{"formula": "Rb3TaSe2Po2", "sg": "Fmm2, no. 42", "xc": "SCAN+rVV10", "remark": "doubtful: it includes the strain energy of another functional's geometry", "formation energy from the elements [eV atom⁻¹]": -0.9}
{"formula": "Ag4Cu", "sg": "C2/m", "xc": "DFT (r2SCAN)", "formation energy from the elements [eV atom⁻¹]": 0.0}
{"formula": "Ba2SrZn", "sg": "P4mm, no. 99", "xc": "vdW-DF2", "remark": "doubtful: it includes the strain energy of another functional's geometry", "formation energy from the elements [eV atom⁻¹]": -0.2}
{"formula": "Gd2S3-type Y2O3", "experiment": "Y2O3 (Ia-3): formation enthalpy = -1906.7 kJ/mol", "xc": "hybrid DFT (HSE06)", "formation energy from the elements [eV atom⁻¹]": -3.7}
{"formula": "MgPtIn", "sg": "F-43m", "xc": "PET-OMat-S (machine-learned potential)", "formation energy from the elements [eV atom⁻¹]": -0.6}
{"formula": "Bi2S2Se", "sg": "Immm, no. 71", "xc": "rMS-RPBEl", "remark": "doubtful: it includes the strain energy of another functional's geometry", "formation energy from the elements [eV atom⁻¹]": -0.2}
{"formula": "TaNi2Al2Ge", "sg": "I4/mmm, no. 139", "xc": "DFT (LDA)", "remark": "doubtful: it includes the strain energy of another functional's geometry", "formation energy from the elements [eV atom⁻¹]": -0.4}
{"formula": "MgZn2-type TiZn2", "xc": "DFT (r2SCAN)", "formation energy from the elements [eV atom⁻¹]": -0.3}